baddeleyite-type hafnium oxide, N_{O}, charge 0, spin 1/2, on the O site with 3 Hf at a mean 2.08 Å, about C1 symmetry, nucleus: Hf with 6 O at 2.04 to 2.23 Å and 1 N at 2.10 Å, 2.1 Å from the atom with the most spin by DD-PBE0 on HSE06 geometries (remark: this charge is never the stable one; the isotropic part lacks core polarization) => isotropic ¹⁷⁷Hf hyperfine coupling a -23.7 MHz, axial ¹⁷⁷Hf hyperfine coupling b (A∥ = a + 2b) 0.86 MHz